r²SCAN gives the (112) surface of CaIr2Al2 (space group I4/mmm) a surface energy of 1.53 J/m2.
r2SCAN+D4 gives the (0 0 1) face of vulcanite CuTe a surface energy of 0.16 J/m2.
r²SCAN predicts that the (010) surface of BaTa2O6 (space group Pbam) has a surface energy of 0.89 J/m2.
r²SCAN gives the (3 1 1) face of SnAlLaBaO$_6$ (space group F-43m, no. 216) a surface energy of 1.30 J/m2.
r²SCAN gives the (001) surface of LaNiGa (space group P4/nmm) (no spin) a surface energy of 0.46 J/m2.
r²SCAN predicts that the (1 1 2) face of Th$_3$Si$_4$ (space group Immm, no. 71) has a surface energy of 1.09 J/m2.
r²SCAN predicts that the (1 3 1) face of Ti$_2$ScN$_3$ (space group C2/m, no. 12) has a surface energy of 1.47 J/m2.
r²SCAN gives the (101) surface of GeSi (space group P21) a surface energy of 1.41 J/m2.